Nb5Sb4(110) surface in I4/m, no. 87, sites: 1
functional: RPA, on RPBE's structures
adsorption energy ΔE_ads of H at the random-phase approximation (RPA) level: 0.14 eV

In2Ni(112) surface in I4/mmm, no. 139
functional: RPA, on RPBE's structures
adsorption energy ΔE_ads of H at the random-phase approximation (RPA) level: -0.43 eV
RPA adsorption energy of CO: -1.32 eV
atomic hydrogen adsorption energy minus CO adsorption energy within the random-phase approximation (RPA): 0.90 eV

Al2InSb3(010) surface in Cc, no. 9, sites: 1
functional: the study of adsorption in the RPA (on RPBE's orbitals and r2SCAN's structures)
adsorption energy ΔE_ads of H at the random-phase approximation (RPA) level: 0.54 eV

ScNb3C4 in Cmmm, (201) surface, sites: 1
functional: RPA, on RPBE's structures
adsorption energy ΔE_ads of H at the random-phase approximation (RPA) level: -0.13 eV
adsorption energy ΔE_ads of Cl at the random-phase approximation (RPA) level: -0.79 eV
adsorption energy difference (H minus Cl) in the random phase approximation: 0.66 eV

Pd2Sr3As3(001) surface in Cmcm, no. 63
functional: RPA, on RPBE's structures
adsorption energy ΔE_ads of H at the random-phase approximation (RPA) level: -0.19 eV

IrPrP(112) surface in I41md, no. 109
functional: RPA, on RPBE's structures
adsorption energy ΔE_ads of H at the random-phase approximation (RPA) level: -0.60 eV

InCdSbTe(11-20) surface in R3m, no. 160, sites: 1
functional: the study of adsorption in the RPA (on RPBE's orbitals and r2SCAN's structures)
adsorption energy ΔE_ads of H at the random-phase approximation (RPA) level: 0.86 eV

Cu2Pd5Li(101) surface in I4/mmm, no. 139
functional: RPA, on RPBE's structures
adsorption energy ΔE_ads of H at the random-phase approximation (RPA) level: -0.57 eV
RPA adsorption energy of CO: -1.30 eV
atomic hydrogen adsorption energy minus CO adsorption energy within the random-phase approximation (RPA): 0.73 eV